{"formula": "Cs2POF5", "sg": "I4mm", "xc": "DFT (PBEsol)", "compression modulus [GPa]": 19}
{"formula": "Au3NbTe4", "sg": "P-43m", "case": "ε_biax = -2% in the (110) plane", "xc": "r2SCAN meta-GGA", "volume per atom [Å³/atom]": 30.2}
{"formula": "Ca2PdNiZn", "sg": "Imm2", "case": "at 20 GPa", "xc": "HSE06 hybrid DFT", "lowest zone-center optical phonon frequency (negative if imaginary) [cm⁻¹]": 114.7}
{"formula": "Be2SSe", "sg": "P-4m2", "xc": "PET-MAD-S 1.6 (machine-learned potential)", "volume per atom [Å³/atom]": 15.8}